Simulation summary

tetragonal HfTi3O8(100) surface [P-4m2, tetragonal]
functional: r2SCAN+rVV10
surface energy per unit area: 0.98 J m⁻²

OsGaAl [Fdd2], (110) surface
functional: r2SCAN
surface energy per unit area: 2.13 J m⁻²